Computed values

thortveitite-type indium digermanate(110) (C2/m), 5.2 Å film by PBEsol => mean nearest-neighbour distance 1.827 Å, slab thickness d between the centres of the outermost atoms 4.425 Å, min. internuclear distance 1.754 Å
SnGe4STe4 (R3m) by rVV10 => formation energy per atom -0.21 eV atom⁻¹
Ru3Pt (Imm2), (100) surface, 6.8 Å film by r2SCAN (remark: doubtful: it includes the strain energy of another functional's geometry) => specific surface energy 3.04 J m-2
MgScAlO₄ (R3m), Al_Sc⁰ defect, 28-atom cell by PBE => mean outward relaxation of the nearest neighbours around the defect -0.127 Å, maximum atomic displacement in the host lattice 0.149 Å
silver indium disulfide (Fdd2), Pb_Ag defect, under -1% of biaxial strain in the (110) plane, 1 in 8 by LDA (remark: doubtful: it includes the strain energy of another functional's geometry) => substitutional energy 0.95 eV
MgSc2GeO6 (P21/c) by rigid-ion Morse (force field) => cell volume per atom 10.4 A^3/atom
cubic indium mononitride(110), 8.8 Å film by revPBE+D3(BJ) => VBM depth below vacuum 5.03 eV
famatinite (Cu₃SbS₄) by rev-vdW-DF2 => near-Fermi-level density of states (DOS, window half-width ≈ 0.4 eV) 0.299 states/eV per atom
η2-AlCu (C2/m), (100) surface, 8.9 Å film by PBE => mean nearest-neighbour distance 2.477 Å, slab thickness d between the centres of the outermost atoms 7.461 Å, min. internuclear distance 2.436 Å
Ga₅AlN₆ (P3m1), Cuᵢ⁰ defect, 48-atom cell, from the pure elements by PBEsol (remark: doubtful) => defect formation energy 5.63 eV
Rb₃AgCr₂O₈ (P3̄m1) by vdW-DF-cx => formation energy per atom -2.00 eV atom⁻¹
Ru2FePb (Fm-3m), (110) surface, 8.8 Å film by r2SCAN => near-Fermi-level density of states (DOS, window half-width ≈ 0.2 eV) 0.716 states/eV per atom, spin polarisation of the electronic states near the Fermi level 7.58 %, highest spin moment of any atom 3.315 μ_B
Ir₃Te₄Se₄ (P1̄), Ir_Te⁰ defect (site 2 of 2), 33-atom cell, from the pure elements by rev-vdW-DF2 (remark: doubtful: it includes the strain energy of another functional's geometry) => defect formation energy 2.09 eV
HfMoC (P3m1) by PBE => cell volume per atom 14.2 A^3/atom
gallium sesquioxide, slab model of the (100) surface, about 12 Å thick by PBEsol => VBM depth below vacuum 7.07 eV
Pb5S4Se (C2/m), (100) surface, 18.5 Å film by LDA => electron affinity χ 4.23 eV